Calculated properties

HSE06 hybrid DFT gives an O vacancy near the interface of amorphous Al2O3 on β-Ga2O3(-201) (6.0 Å into the β-Ga2O3 from interface 1, at a site bonded to 4 Ga) (remark: one site in one model; a metastable level; this method missed its lab check) a transition level above valence band of β-Ga2O3 (+2/+1) of 3.59 eV, a transition level below conduction band of β-Ga2O3 (+2/+1) of 0.60 eV, a transition level above valence band of amorphous Al2O3 (+2/+1) of 2.90 eV, a transition level below conduction band of amorphous Al2O3 (+2/+1) of 2.54 eV, a transition level above valence band of β-Ga2O3 (+1/0) of 2.85 eV and a transition level below conduction band of β-Ga2O3 (+1/0) of 1.34 eV.
PBEsol on HSE06 geometries predicts that Hg at the Si position (Hg_Si) in 4H-SiC (4H polytype, charge +1, spin 3/2, on the hexagonal site of Si, about C3v symmetry, nucleus: C with 4 Si at 1.88 to 1.89 Å, 2.87 Å from the atom with the most spin, mean of 6 alike) has an isotropic ¹³C hyperfine coupling a of 2.96 MHz, an axial ¹³C hyperfine coupling b (A∥ = a + 2b) of 2.11 MHz and a net spin on the atom (in its Voronoi cell) of 0.061 electrons.
PBEsol on HSE06 geometries predicts that a pair made of F at the O position and Nb at the Hf position (F_O–Nb_Hf) in baddeleyite-type HfO2 (charge +1, spin 1/2, on the O site with 3 Hf at a mean 2.08 Å, about C1 symmetry, nucleus: Hf with 7 O at 2.04 to 2.28 Å, 3.47 Å from the atom with the most spin) (remark: hardly checked against measurements for such a metal; the isotropic part lacks core polarization) has an isotropic ¹⁷⁷Hf hyperfine coupling a of 9.75 MHz and an axial ¹⁷⁷Hf hyperfine coupling b (A∥ = a + 2b) of 0.34 MHz.
LAK on r²SCAN geometries predicts that an O atom (bonded to 1 In and 2 Ga; 3.34 Å from the defect) at an O vacancy (charge +2; the missing O was bonded to 2 Ga and 1 Zn; nearest metals Zn at 2.2 Å, In at 2.5 Å, Ga at 2.7 Å, Ga at 3.0 Å and Zn at 3.2 Å) in amorphous phase of In-Ga-Zn-O with 2:3:1 cation stoichiometry (remark: such values missed their lab check; a learned potential made the glass) has a quadrupole coupling C_Q of ¹⁷O of 4.49 MHz.
optB86b-vdW on r²SCAN geometries predicts that dissolved Cr in ZrN (space group Fm-3m) (rich limits set by the pure elements or spontaneous vacancies, ignoring other compounds) (remark: not checked against measurements) has an equilibrium activation energy of diffusion as an interstitial, from its most stable site (Zr-rich) of 4.88 eV and an equilibrium activation energy of diffusion as an interstitial, from its most stable site (N-rich) of 7.70 eV.
HSE06 hybrid DFT gives Ca on Ga's site next to Sc on Ga's site in wurtzite GaN (space group P63mc) (charge +1, spin 1, about Cs symmetry, nucleus: Ga with 4 N at 1.91 to 1.99 Å, 1.99 Å from the atom with the most spin, mean of 2 alike) (remark: the isotropic part lacks core polarization) an isotropic ⁶⁹Ga hyperfine coupling a of -41.3 MHz and an axial ⁶⁹Ga hyperfine coupling b (A∥ = a + 2b) of 0.94 MHz.
LAK on r²SCAN geometries predicts that an O atom (bonded to 2 In, 1 Ga and 1 Zn; 2.73 Å from the defect) at interstitial H (charge -1; as H on metal; nearest metals Ga at 1.6 Å, Zn at 1.8 Å, Ga at 2.8 Å, Ga at 2.9 Å and In at 3.1 Å) in amorphous phase of In-Ga-Zn-O with 1:4:1 cation stoichiometry (remark: such values missed their lab check; a learned potential made the glass; usually not the lowest form at this charge; includes a lasting rearrangement of the glass) has a quadrupole coupling C_Q of ¹⁷O of 2.58 MHz.
r²SCAN+rVV10 predicts that Ni_5 on fully CH3-terminated Si(111) (one CH3 on each top Si atom) (lowest-energy flat-lying configuration) (remark: an atom lies within the surface; the lowest form lies wholly beneath the top layer; the flat form isn't level) has a shortest distance to a surface Si atom of 2.24 Å and an adhesion energy against the free cluster frozen in this shape (positive if bound) of 15.97 eV.
DFT (PBEsol) gives Lu-doped polar orthorhombic HfO2 (Pca2₁) with Lu on 6.25% of cation sites and charge-compensating vacancies on 1.56% of O sites ((001) growth plane, -2% biaxial strain, disorder represented by a single quasi-random Hf30Lu2O63 supercell) (remark: not checked against measurements) a mean static permittivity (at fixed strain) of 20.6, a static permittivity normal to the film (at fixed strain) of 21.8, a mean optical permittivity of 5.09, a static permittivity along the long axis a (at fixed strain) of 18.3, a static permittivity along b (at fixed strain) of 21.7 and a static permittivity along the polar axis c (at fixed strain) of 21.8.
LAK on r²SCAN geometries predicts that an O atom (bonded to 1 Ga and 2 Zn at 1.87 to 1.95 Å) in amorphous Ga-Zn oxide (Ga:Zn = 2:1) (defect-free, quenched sample 8) (remark: such values missed their lab check; a learned potential made the glass) has a quadrupole coupling C_Q of ¹⁷O of 4.81 MHz.
HSE06 ΔSCF on r²SCAN+rVV10 geometries gives an N atom (in C6H14N; bonded to 2 C, and to Ga of the surface) of the adsorbed product of the step SiH3(NiPr2) → SiH3* + NiPr2* on clean GaAs(110) slab (at a coverage of 0.74/nm²) (remark: its lab check passed, but had no case like this; the product may have lower forms) a core-level N 1s binding energy (from the vacuum level of the adsorbate-free surface, calibrated to one measured line) of 401.75 eV.
RPBE//rev-vdW-DF2 gives ZrCl4 adsorbed on Al-terminated D023-ZrAl3(110) (remark: the same calculation in rev-vdW-DF2 missed its lab check on binding energies) a harmonic free energy of adsorption at 10 Pa (200 °C) of 0.26 eV, a harmonic free energy of adsorption at 10 Pa (300 °C) of 0.53 eV and a harmonic free energy of adsorption at 10 Pa (400 °C) of 0.80 eV.
ωB97M-V//ωB97X-D3(BJ) predicts that the gas-phase dissociative ionization e⁻ + CoCp(CO)(NMe3) → Co(CO)(NMe3)⁺ + Cp + 2 e⁻ (remark: not checked against measurements; the double hybrid and the other functionals disagree; a ground state's spin is unsure) has a thermochemical threshold energy at 0 K of 8.45 eV.
r²SCAN ΔSCF on r²SCAN+rVV10 geometries gives a Cl atom (in Cl3HMoO2; bonded to Mo; accepting 2 H bonds from O; one of 2 alike) of the adsorbed product of the step O-MoCl4* + H2O2 → O-MoCl3(OOH)* + HCl (earlier: MoCl5 binds at O-H and loses Cl as HCl) on α-cristobalite SiO2(101) with 4.9 single silanols per nm² (coverage 0.61 per nm²) (remark: its lab check passed, but had no case like this; the product may have lower forms) a core-level Cl 2p3/2 binding energy (from the vacuum level of the adsorbate-free surface, calibrated to one measured line) of 204.60 eV.
r²SCAN+rVV10 predicts that Pca2₁ HfO2:C (1.56% anion-site substitution, 1.56% of O sites vacant for charge compensation) (stress-free Hf32CO62 cell, monodomain, 1 = long axis, 3 = polarization direction with fluorite as the nonpolar reference) (remark: not checked against measurements) has a piezoelectric constant d33 of -1.3 pm/V, a piezoelectric constant d31 of -2.6 pm/V, a piezoelectric constant d32 of -1.5 pm/V, a piezoelectric constant d15 of -1.9 pm/V, a piezoelectric constant d24 of 7.8 pm/V and a piezoelectric constant d33,f of a clamped film (along c) of -2.56 pm/V.
ωB97M-V with measured sublimation enthalpies and rev-vdW-DF2's formation energy of the solid predicts that the formation of solid NiAl from gaseous Ni(CO)4 and Al(CH3)3 with release of 4 CO(g) and 3 CH3(g) (remark: this method missed its lab check) has a reaction enthalpy at 298 K of 4.75 eV.
r²SCAN+rVV10 gives the band of the antisymmetric C-H stretch of CH3 bonded to Si (2 modes per cell) at the reacting site before the step SiMe3* → SiMe2* + Me* (earlier: SiMe3(NMe2) dissociates at its bond to NMe2) on bare Ru(0001) (1.0 nm² cell) (remark: such values missed their lab check in r2SCAN+rVV10) a harmonic wavenumber (intensity-weighted mean) of 3080 cm-1, an anharmonic wavenumber (Morse estimate) of 2951 cm-1 and a harmonic wavenumber with D in place of H of 2277 cm-1.
HSE06 hybrid DFT predicts that a pair made of Mg at the Ga position and the Ga self-interstitial (Mg_Ga–Ga_i) in monoclinic Ga2O3 (charge +1, spin 1/2, on the Ga site with 6 O at a mean 2.00 Å, about C1 symmetry, nucleus: O with 4 Ga at 1.90 to 2.11 Å, 1.91 Å from the atom with the most spin) (remark: this charge is never the stable one) has an isotropic ¹⁷O hyperfine coupling a of -78.4 MHz, an axial ¹⁷O hyperfine coupling b (A∥ = a + 2b) of -9.72 MHz, a quadrupole coupling eQVzz/h of ¹⁷O of 1.87 MHz, a field-gradient asymmetry η of 0.65, a net spin on the atom (in its Voronoi cell) of 0.065 electrons and a net s spin on the atom (in its PAW sphere) of 0.009 electrons.
PBEsol on HSE06 geometries predicts that vanadium at the Hf position in tetragonal HfSiO4 (space group I41/amd, #141) (charge -1, spin 1, about Cs symmetry, nucleus: V with 7 O at 2.01 to 2.28 Å, part of the defect and with the most spin) (remark: not checked against measurements) has a quadrupole coupling eQVzz/h of ⁵¹V of 8.56 MHz.
ωB97M-V//ωB97X-D3(BJ) predicts that the gas-phase silylation Cu(P(CH3)3)(acac) + Si2H6 → Cu(P(CH3)3)(SiH3) + SiH3OC(CH3)(CHC(CH3)(O)) (acac: acetylacetonate) (remark: not checked against measurements) has a reaction enthalpy at 298 K of 35.8 kJ/mol, a Gibbs energy of reaction at 100 °C and 1 bar of 31.3 kJ/mol, a Gibbs energy of reaction at 200 °C and 1 bar of 30.4 kJ/mol, a Gibbs energy of reaction at 300 °C and 1 bar of 29.6 kJ/mol and a Gibbs energy of reaction at 400 °C and 1 bar of 28.9 kJ/mol.
DFT (PBEsol) predicts that cubic BP (space group F-43m, #216) (tensile loading in the [111] direction, uniaxial stress state) has a true tensile stress (at 1% tensile strain) of 4.03 GPa, a true tensile stress (at 2.5% tensile strain) of 9.74 GPa, a true tensile stress (at 5% tensile strain) of 18.3 GPa, a true tensile stress (at 7.5% tensile strain) of 25.5 GPa, a true tensile stress (at 10% tensile strain) of 31.2 GPa and a true tensile stress (at 12.5% tensile strain) of 35.3 GPa.
r²SCAN on r²SCAN+rVV10 geometries predicts that a surface Si atom (bonded to H and 3 N; 0.2 Å below the adsorbate-free surface's top heavy atom) beside reacted H2 (split into H (on N) and H (on Si)) on bare (0001) face of beta-Si3N4 (at a coverage of 0.67/nm²) (remark: the surface is metastable, as it has a lower form; other products may be lower) has a Bader charge of Si (ground state) of 2.94 e and a Bader charge of Si (with the core hole, counting its charge) of 2.67 e.
r²SCAN+rVV10//rev-vdW-DF2 gives the reaction 3 Rh(acac)3(g) + 4 SiH3CH3(g) → Rh3Si4(s) + 9 CH3CCH(g) + 4 CH2CO(g) + 14 CO(g) + 43/2 H2(g) (acac: acetylacetonate) (remark: this method missed its lab check, putting depositions too far uphill) an electronic reaction energy of 45.08 eV, a reaction free energy with each gas at 1 bar (200 °C) of 10.37 eV, a reaction free energy with each gas at 1 bar (300 °C) of 4.30 eV and a reaction free energy with each gas at 1 bar (400 °C) of -1.78 eV.
harmonic transition-state theory on r²SCAN+rVV10//rev-vdW-DF2 gives the bond scission of adsorbed CCH2CHCCCHCHC that gives CCHCHCCCHCHC* and H* on iridium (100) (remark: the same calculation in rev-vdW-DF2 missed its lab check on barriers) a log10 of the forward rate constant in s⁻¹ (200 °C) of 6.3, a log10 of the forward rate constant in s⁻¹ (300 °C) of 7.5, a log10 of the forward rate constant in s⁻¹ (400 °C) of 8.4 and a log10 of the backward rate constant in s⁻¹ (300 °C, per site at unit coverages) of 3.6.
DLPNO-CCSD(T)/CBS//B3LYP-D4 plus ωB97M-V/SMD solvation predicts that the aqueous cleavage of the Si-H bond of SiH2(CH3)-H (a cluster model of hydrogen-rich SiC or SiCO) by OH⁻ (3 further explicit waters, etchant at 1 mol/L, associative path) (remark: this method missed its lab check) has a Gibbs energy of the product complex relative to the separated reactants (25 °C) of -75.6 kJ/mol.
PBEsol on HSE06 geometries predicts that a pair made of a P-site vacancy and a H interstitial defect (V_P–H_i) in zincblende InP (space group F-43m, #216) (charge +1, spin 1/2, about Cs symmetry, nucleus: P with 4 In at 2.55 to 2.60 Å, 2.6 Å from the atom with the most spin) (remark: this charge is never the stable one; the isotropic part lacks core polarization; in a test radical the isotropic part was over 25% off the all-electron value) has an isotropic ³¹P hyperfine coupling a of 90.3 MHz and an axial ³¹P hyperfine coupling b (A∥ = a + 2b) of 12.5 MHz.
rev-vdW-DF2 gives zinc ad-atom on a single freestanding sheet of 2H-phase WS2 (remark: not checked against measurements) a formation energy when neutral (from hcp Zn) of 0.95 eV.
PW6B95-D3(BJ)//ωB97X-D3(BJ) predicts that the gas-phase abstraction Nb(N(CH3)2)5 + H → Nb(CH3NCH2)(N(CH3)2)4 + H2 (remark: the same calculation in ωB97M-V missed its lab check on activation energies) has an activation enthalpy at 298 K (from separated reactants, doublet path) of -1.2 kJ/mol.
HSE06 hybrid DFT gives Sn at the Al position (Sn_Al) in 2H-AlN (charge 0, spin 1/2, about Cs symmetry, nucleus: N with 3 Al at 1.85 to 1.88 Å and 1 Sn at 2.16 Å, 2.16 Å from the atom with the most spin, mean of 3 alike) (remark: this charge is never the stable one) a principal ¹⁴N hyperfine value (smallest in size) of 62.7 MHz, a principal ¹⁴N hyperfine value (middle in size) of 63.0 MHz, a principal ¹⁴N hyperfine value (largest in size) of 85.0 MHz and a core-polarization part of the isotropic ¹⁴N hyperfine coupling of -6.29 MHz.
r2SCAN meta-GGA predicts that an extra Ta atom in amorphous Si2N2O (mean over cells' lowest sites) (remark: not checked against measurements; a learned potential made the glass; the guest binds to a flaw of the glass in some cells) has a transition level above valence band (+3/+2) of 0.13 eV, a transition level above valence band (+2/+1) of 0.68 eV and a transition level above valence band (+1/0) of 1.93 eV.
r²SCAN-D4/SMD//B3LYP-D4 predicts that the aqueous cleavage of the Zr-O bond of Zr(OSiH3)2(OH)-OSiH3 (a cluster model of a silicate of Zr) by H3PO4 (3 further explicit waters, etchant at 1 mol/L, an alternative to the lowest path found, a path on which the metal first binds the new group) (remark: this method missed its lab check; rough, as a constrained structure stands in for a saddle; the metal has fewer neighbors than in many solids, so may react far more easily than its film; the metal may hold too few waters; ωB97M-V's barriers on metals are below measured ones; forms with a further bridge, which can be much lower, were left out) has a Gibbs energy barrier at 25 °C (largest rise from the reactants or any minimum reached first) of 55.0 kJ/mol.
TASK on r²SCAN geometries gives Si (Fd-3m) with S on 3.12% of the Si sites (1.5×10²¹ cm⁻³) (periodic array of neutral dopants, at the undoped r2SCAN lattice, no spin-orbit coupling) (remark: not checked against measurements) a theoretical band gap of the undoped host of 1.024 eV.